DFT results

(11-20) wurtzite aluminum antimonide surface, 6.5 Å thick film / DFT (PBEsol) / electron affinity χ: 4.50 eV [measured: AlSb (cubic, F-43m): electron affinity 3.6 eV]
D024 HfPd3 (P63/mmc), (0001) surface, 20.9 Å film / DFT (r2SCAN) / E$_{vac}$ − E$_F$: 4.83 eV
Sc3AlInN5 (Cm) / PET-MAD-S 1.6 (machine-learned potential) / transverse acoustic velocity v$_T$ in polycrystalline form: 5.164 km/s / Debye temperature from elastic constants: 765.1 K
D022 TiAl3 (I4/mmm) / DFT (PBE) / density of states within about 0.4 eV of the Fermi energy: 0.440 states/eV per atom
molybdenum disulfide, nanosheet, biaxial strain ε$_∥$ = -2.4% / RPBE / IP: 5.71 eV
rhombohedral CdS$_2$Sn (R3m, #160), nanosheet, 2 layers thick / PBE0@PBE (remark: doubtful) / IP: 7.25 eV
orthorhombic Cd$_8$MgPd$_2$Pt$_2$Zn$_3$ (Fmm2, #42) / DFT (PBE) / density of states within about 0.4 eV of the Fermi energy: 0.358 states/eV per atom / PdPtCd$_4$Zn$_2$–PdPtCd$_4$Mg$_2$ mixing energy (Pmm2 endmembers as reference): -3.669 meV per atom
monoclinic yttrium niobate (P2/c, #13), neutral hydrogen interstitial defect (H$_{\mathrm{i}}$), periodic cell with 24 atoms / DFT (PBEsol) / total magnetic moment per cell: 1 Bohr magnetons